Calculations on a lone Co atom adsorbed on Rh(111) with both in-plane lattice constants expanded by 3% with PBEsol yield a minimum adatom–Rh distance at the TS of the lowest-barrier hop of 2.26 Å, a height above the topmost atom of the clean surface at the saddle point of the lowest-barrier hop of 1.63 Å, a Bader charge at the transition state for the most favourable hop of 0.29 e and a magnitude of the Hirshfeld atomic spin population N↑ − N↓ of the adatom at the easiest hop's saddle point of 2.18 μB.